Calculated properties

## copper(II) hexafluorotitanate (CuTiF6) (space group C2/c, No. 15)
HSE06 hybrid DFT results
computed bandgap: 4.6 eV